First-principles data

* F impurity at the bcc-Mo Σ13(510)[001] STGB, one solute atom per 0.76 nm²: r²SCAN (remark: this method missed its lab check) lowest segregation energy, referenced to a substitutional site in bulk Mo (negative values favour segregation) -2.95 eV